Calculated properties

Au₂Zr (I4/mmm, #139), (1 1 0) facet, thickness t = 12.5 Å by DFT-PBEsol -> surface energy 1.30 J/m²
Hf₄CN₃ (P4/mmm, #123), (1 1 0) facet, thickness t = 11.3 Å by SevenNet-0 (machine-learned potential) -> surface energy 1.28 J/m²
PdPtGe (P4/nmm, #129) by DFT-r2SCAN -> density of states within about 0.4 eV of the Fermi level 0.219 states/eV per atom
KMnSbI6 (P312) by DFT-r2SCAN (remark: doubtful) -> hole mass (harmonic mean over directions) 2.118 m_e
PdCrAs (Pnma, #62) by DFT-PBEsol -> formation energy -0.18 eV per atom
ordered Sr₁.₅Ca₀.₅NH (R3̄m, #166) by DFT-r2SCAN (remark: doubtful) -> hole mass (harmonic mean over directions) 3.449 m_e
Zr3Cu4Al2 (C2/m) by DFT-PBEsol -> volume 16.1 Å³ per atom
wurtz-stannite Cu₂MgSiS₄, W atom occupying a Cu lattice site, on 1 of 8 sublattice sites by r2SCAN+rVV10 (remark: doubtful: it includes the strain energy of another functional's geometry) -> substitution energy 4.95 eV
AgAsO₃ (C2/m, #12), (1 1 0) facet, thickness t = 4.1 Å by DFT-r2SCAN -> ionization energy 6.43 eV
OsRb₂F₆ (P3̄m1, #164) by r2SCAN+rVV10 (remark: doubtful: the run may have ended in a false, metastable or unconverged electronic or spin state) -> density of states within about 0.4 eV of the Fermi level 0.335 states/eV per atom, spin polarisation near the Fermi level -100 %
Ag3In2GaSe6 (C2/m) by DFT-PBEsol -> density of states within about 0.4 eV of the Fermi level 0.351 states/eV per atom, energy of mixing from AgInSe2 and AgGaSe2 in the R-3m structure 5.747 meV/atom
ReMoS₃Se (Pmm2, #25), Ga atom occupying a Re lattice site (next to 4 S and 2 Se), on 1 of 4 sublattice sites by MACE-MPA-0 (machine-learned potential) (remark: doubtful: it includes the strain energy of another functional's geometry) -> substitution energy 1.79 eV
Cs2AuCdO (P-1), neutral Cs vacancy (3-fold site), 30-atom cell, from the pure elements by r2SCAN+SOC (remark: doubtful: it includes the strain energy of another functional's geometry) -> formation energy 1.46 eV
NiRh₄ (Immm, #71), (0 0 1) facet, thickness t = 19.7 Å by DFT-r2SCAN -> density of states within about 0.2 eV of the Fermi level 1.700 states/eV per atom
Ni₁₅PtCo₄ (P4/mmm, #123) by MACE-MPA-0 (machine-learned potential) -> elastic constant C44 137.4 GPa, Poisson's ratio (Hill average) 0.296
SnCu₂Cl₆ (R3, #146), isolated sheet, 2-layer-thick film by HISS -> calculated band gap 3.05 eV